DFT results

Within HSEsol, RuNi2Al3 [P-3m1] (+1.5% equibiaxial strain in (11-20), other strain components zero) is found to have a calculated bandgap energy of 0.0 eV.
Within r²SCAN, Al4BN4As [R3m] (P = 1 GPa) is found to have a calculated bandgap energy of 0.0 eV.
HfCo3B2 [P6/mmm] (on the lattice of VCo3B2) was studied in HSE06, where its calculated bandgap energy equals 0.0 eV.
InGa5Te3Se3 [Cm] (+1% biaxial strain in the (001) plane, other dimensions held) was studied in HSE06+D3(BJ), where its calculated bandgap energy equals 1.7 eV.
ScGaN2 [R-3m] was studied in r²SCAN, where its calculated bandgap energy equals 1.8 eV.
TaTi2W3Al2 [C2] was studied in optB88-vdW, where its calculated bandgap energy equals 0.0 eV.
NbVN2 [P-6m2] was studied in vdW-DF, where its calculated bandgap energy equals 0.0 eV.
AuCl3 [P21/c] was studied in r2SCAN+D3(BJ), where its calculated bandgap energy equals 1.4 eV.
FeCo2B [Pnma] (-1.2% biaxial strain in the (010) plane) was studied in r²SCAN, where its calculated bandgap energy equals 0.0 eV.
ZrPdAuIn [F-43m] ((111) plane strained biaxially by +1%) was studied in HSE06, where its calculated bandgap energy equals 0.0 eV.
SrSnNb2O6 [R3m] (at 4 GPa) was studied in WC, where its calculated bandgap energy equals 0.0 eV.
Pt4In3Ge [I4/mmm] was studied in HSE06, where its calculated bandgap energy equals 0.0 eV.
CdPo [F-43m] was studied in PBEsol0 (remark: doubtful: the run may have ended in a false, metastable or unconverged electronic or spin state), where its calculated bandgap energy equals 0.5 eV.
Zr2Mo3WO16 [P1] ((001) plane strained biaxially by +1%) was studied in HSEsol, where its calculated bandgap energy equals 4.3 eV.
In2Al5As4P3 [R3m] (P = 2 GPa) was studied in PBE0-1/3, where its calculated bandgap energy equals 2.5 eV.
Co3Ni3Sn2 [Pm] was studied in HSE06, where its calculated bandgap energy equals 0.0 eV.